Calculated properties

Task: estimate the DFT (r2SCAN) result for a Zn atom (bonded to 4 O at 1.89 to 2.16 Å) in amorphous InGaZnO4 of low density (5.53 g/cm³) (defect-free, quenched sample 4) (remark: such values missed their lab check; a learned potential made the glass).
Answer: quadrupole coupling C_Q of ⁶⁷Zn 39.2 MHz and field-gradient asymmetry η 0.21